First-principles data

With r²SCAN+rVV10, we obtain for YTe2(001) (P4/nmm) (Te termination above Y) a tensile surface stress τ averaged over in-plane directions of 2.2 N/m.
With r²SCAN with HSE06 band edges, we obtain for Se on S's site in Mg2ZnSe2S (Cmc21) (in the growth that favours it most) (remark: Its formation energy is below zero at every Fermi level, so either the crystal takes up this defect in bulk, or a competing phase that would limit it isn't listed) a formation energy ΔE_f with the Fermi level at the center of the bandgap of -0.11 eV.
Calculations on a single silicon impurity atom in epsilon-Ni3N with r2SCAN (remark: it replaces Ni) yield a ΔH_soln (at solute saturation) of 3.25 eV and a ΔV of 1.1 Å³ per solute atom.
Calculations on interstitial Zr in 1T-ZrSe2 (P-3m1) (growth conditions giving the lowest defect formation energy) with r²SCAN+rVV10 with HSE06 band edges (remark: further charges may be stable) yield a formation energy ΔE_f with the Fermi level at the center of the bandgap of -1.54 eV.